Simulation summary

r2SCAN+rVV10 gives SnI2Cl6 [P-1] a ΔHf of -0.72 eV/atom.
DFT (r2SCAN) predicts that CsWO3F [Pmn21] has a theoretical density of 6.34 g cm⁻³ and a crystal binding energy relative to isolated atoms of 5.60 eV/atom.
Measurements on AgGaSe2 (I-42d) find a band gap of 1.8 eV (chalcopyrite, 298 K, direct). hybrid DFT (HSE06) gives chalcopyrite silver gallium diselenide a theoretical bandgap of 1.39 eV.
r2SCAN+D4 predicts that PtBr2 (platinum dibromide) [Pnnm] has an electron density-of-states effective mass of 1.60 m₀, a smallest splitting between the lowest and next conduction bands near the conduction band minimum of 0.46 eV, a m*e along the lightest axis of 0.34 m₀, a heaviest principal electron mass of 4.21 m₀, an energy separation to the next conduction band at the CBM of 0.74 eV and a DOS effective mass md* for holes of 1.97 m₀.